hafnon (hafnium orthosilicate), phosphorus–titanium defect pair (P_Si–Ti_Hf), defect charge -1, Cs point symmetry / HSE06 at r²SCAN's lattice / ⟨d(P–O)⟩ over 4 O neighbors of the defect P 1.535 Å